Computed values

crystal	space group	case	theory	remark	result
In-doped polar orthorhombic HfO₂ (Pca2₁) with In on 6.25% of cation sites and charge-compensating vacancies on 1.56% of O sites	-	(001) thin film, +2% epitaxial strain, one Hf₃₀In₂O₆₃ SQS supercell, lowest unconstrained path found for ferroelectric switching of 32 f.u.	r²SCAN+rVV10	not checked against measurements; the path passes a structure below both polar states; its saddle is one of uniform reversal	ΔE_sw (switching barrier) 22.7 meV per formula unit
rhombohedral TiBaO₃	-	Gd_Ti	DD-RSH-CAM	this method missed its lab check	most positive stable charge 1 e; lower limit of the stable charge states -1 e
wurtzite GaN with Mg on 16.7% of the cation sites and Ti on 16.7% of the cation sites	-	(0001) film at +2% biaxial strain, one quasi-random Ga32Mg8Ti8N48 cell, single domain	DFT (r2SCAN)	not checked against measurements	e33 piezoelectric coefficient 1.54 C/m2; e31 piezoelectric coefficient -0.23 C/m2; e15 piezoelectric coefficient -0.10 C/m2; e31,f piezoelectric coefficient of a substrate-clamped film -0.86 C/m2
Mo₂C	Pbcn	vacancy-mediated migration of chromium, replacing molybdenum, paired with a molybdenum vacancy, with a < c < b	PBEsol on r²SCAN geometries	not checked against measurements	binding energy of the solute–vacancy pair (positive values mean binding) 0.14 eV
rhombohedral LaAlO3	R-3c	interstitial Mo	hybrid DFT (HSE06)	a lower state may be missing; the guest may have taken a host atom's site; less sure for a partly filled d or f shell; r2SCAN misplaces the host's 4f levels; the host's gap may be too narrow; this method missed its lab check	(+4/+5) level relative to the valence band maximum 2.01 eV; (+4/+5) level's depth below the conduction band minimum 3.47 eV; (+2/+4) level relative to the valence band maximum 2.57 eV; (+2/+4) level's depth below the conduction band minimum 2.91 eV
MoSi₂	I4/mmm	free-standing 1.19 nm thick (101) film, 12 atomic planes, both sides ending in Si 0.99 Å above the adjacent Mo plane as cut, ordered Cl overlayer adsorbed on the upper side at 7.4 atoms nm⁻², current in the [010] direction at 300 K	DFT (r2SCAN)	not checked against measurements; the adsorbed atoms are so close that they probably repel and overlap	ballistic conductance per unit width for a Fermi level shift of -0.2 eV 5.61 G₀/nm; ballistic conductance per unit width for a Fermi level shift of -0.1 eV 4.89 G₀/nm; ballistic conductance per unit width for a Fermi level shift of +0.1 eV 4.00 G₀/nm; ballistic conductance per unit width for a Fermi level shift of +0.2 eV 3.59 G₀/nm
Ni₄W	I4/m	orientation-averaged, single crystal, diffuse surface scattering (p = 0)	r²SCAN + spin-orbit coupling + a Boltzmann size-effect model	not checked against measurements; its bulk resistivity comes from a calculation that missed its lab check	line resistivity at 295 K (5 nm CD, aspect ratio 1) 59.3 μΩ·cm; line resistivity at 295 K (10 nm CD, aspect ratio 1) 44.7 μΩ·cm; line resistivity at 295 K (20 nm CD, aspect ratio 1) 37.5 μΩ·cm; line resistivity at 295 K (50 nm CD, aspect ratio 1) 33.4 μΩ·cm
initially bare α-Al2O3(0001), then modified (added HF: 0.7 per nm²)	-	recoil ejection of F from the surface, outward normal impulse on an outermost fluorine atom bound to 1 surface aluminum atom, 1.37 nm² simulation cell at 0 K	HSE06 on r²SCAN geometries	not checked against measurements	unrelaxed removal energy of neutral F (all atoms fixed) 7.14 eV
AlGaSb₂	P4̄m2	Cu_Ga, alloy with ordered site occupancies	r²SCAN+rVV10 with HSE06 band edges	a charge may not be stable; this method missed its lab check	most positive stable charge 0.00 e
gas-phase ligand-exchange reaction SiF₄ + BCl₃ → SiClF₃ + BCl₂F	-	-	transition-state theory with Eckart tunneling on PW6B95-D3(BJ)//ωB97X-D3(BJ)	not checked against measurements	log₁₀ of the rate coefficient in cm³ molecule⁻¹ s⁻¹ at 100 °C in the high-pressure limit -29.9; log₁₀ of the rate coefficient in cm³ molecule⁻¹ s⁻¹ at 200 °C in the high-pressure limit -26.6; log₁₀ of the rate coefficient in cm³ molecule⁻¹ s⁻¹ at 300 °C in the high-pressure limit -24.3; log₁₀ of the rate coefficient in cm³ molecule⁻¹ s⁻¹ at 400 °C in the high-pressure limit -22.7
gaseous SiMe3(iBu)	-	name: isobutyltrimethylsilane	G0W0@ωB97X-D3(BJ)//ωB97X-D3(BJ)	-	ionization energy of occupied level 7, counted from the highest, degenerate levels grouped 13.7 eV; ionization energy of occupied level 8, counted from the highest, degenerate levels grouped 14.1 eV; ionization energy of occupied level 9, counted from the highest, degenerate levels grouped 14.5 eV; ionization energy of occupied level 10, counted from the highest, degenerate levels grouped 15.1 eV; ionization energy of occupied level 11, counted from the highest, degenerate levels grouped 15.4 eV; ionization energy of occupied level 12, counted from the highest, degenerate levels grouped 16.0 eV
a-Si₃N₄ with 4.3 NH₂/nm² and 4.3 NH/nm²	-	etch step (*N)2SiF2 + HF(g) → (*N)SiF3 + *NH (HF breaking the Si-N back bond; once the site has reacted with 1 HF), at the silicon atom that originally has 1.59 and 1.61 Å Si-F bonds and 1.73 and 1.75 Å Si-N bonds, losing the 1.73 Å bond, 1.16 nm² per cell	HSE06-D3(BJ)//r²SCAN+rVV10 with a ωB97M-V cluster correction	not checked against measurements; a proton is already shared or passed in the adsorbed state; one patch of a glass that a learned potential made; one site of one small amorphous model; the surface is metastable, as it has a lower form	reactant adsorption energy (negative if bound) -0.56 eV
wurtzite GaN	P63mc	interstitial H next to interstitial N, net spin 0 μB at charge +2 and 1 μB at charge +1	DD-r²SCAN	the pair isn't bound at some charges	configuration coordinate displacement ΔQ for the +2/+1 transition 2.51 amu^½ Å; largest single-atom relaxation between charge states +2 and +1 0.22 angstrom
amorphous indium zinc oxide with an atomic In:Zn ratio of 1:2	-	O atom (neighbours Zn at 1.92 Å (which has 3 O), In at 2.10 Å (5 O), Zn at 2.11 Å (5 O), In at 2.19 Å (5 O); 2.94 Å from the defect) at an O vacancy holding one H (charge +1; as H on metal; the missing O was bonded to 1 In and 3 Zn; nearest metals Zn at 1.9 Å, Zn at 1.9 Å, In at 2.4 Å, Zn at 2.8 Å and In at 3.0 Å)	LAK on r²SCAN geometries	such values missed their lab check; a learned potential made the glass; includes a lasting rearrangement of the glass	C_Q(¹⁷O) 1.19 MHz; electric field gradient asymmetry parameter 0.72
bare TiN(100)	-	surface Ti atom (bonded to 5 N, and to Cl of the adsorbate; level with the adsorbate-free surface's top heavy atom; one of 2 alike) beside intact adsorbed SOCl2, coverage 0.86 per nm²	PBEsol ΔSCF on r²SCAN+rVV10 geometries	its lab check passed, but had no case like this; partly dissociated, with a bond stretched by over 18%; at best metastable, as a reacted form is lower	ΔBE(Ti 2p3/2) vs. the substrate peak 0.23 eV
amorphous InGaZn₄O₇ capped with amorphous Al₂O₃	-	O atom (bonded to 3 Al at 1.76 to 1.83 Å; 3.4 Å from the defect's centre; 4.1 Å into the amorphous Al2O3 from the interface) at an O vacancy with 2 N in place of 2 O beside it (charge 0; 0.7 Å into the amorphous Al2O3 from the interface) in a stack	PBEsol ΔSCF on HSE06 geometries	atoms' shifts narrowly missed their lab check; one small model of the interface; includes a wider rearrangement of the stack; atoms move off their sites	O 1s CLS vs. the same atom with the defect absent 0.51 eV; initial-state contribution to the O 1s core-level shift relative to the same atom without the defect 0.48 eV; screening part of the defect-induced O 1s core-level shift (same atom, with vs. without the defect) 0.03 eV